## Ta2W3Mo2, film, in (10-11) orientation,, around 11 Å in thickness, indices relative to the ordered structure's axes, outermost Ta exchanged for Nb
vdW-DF3-opt1 results
work function: 4.00 eV